V-doped Σ5 (210)[001] symmetric tilt grain boundary of bcc Mo, on an Mo site in the boundary plane, one solute per 0.89 nm² | r2SCAN meta-GGA (remark: this method missed its lab check) | E_seg vs. substitutional solute in bulk Mo (E_seg < 0: segregation favored) 0.00 eV